Task: estimate the PET-OMat-S (machine-learned potential) result for MgPt2Si2 in Cmcm.
Answer: volume 16.7 Å³ per atom